Q: What does DD-RSH-CAM give for MgInAlSe$_4$ (space group I$\bar{4}$, No. 82)?
A: The theoretical E$_g$ (direct) is 3.390 eV.

Task: estimate the SevenNet-0 (machine-learned potential) result for Al$_4$AsSe$_3$ (space group I4/mmm, No. 139) (remark: without LO-TO splitting).
Answer: highest Γ-point phonon frequency 198 cm⁻¹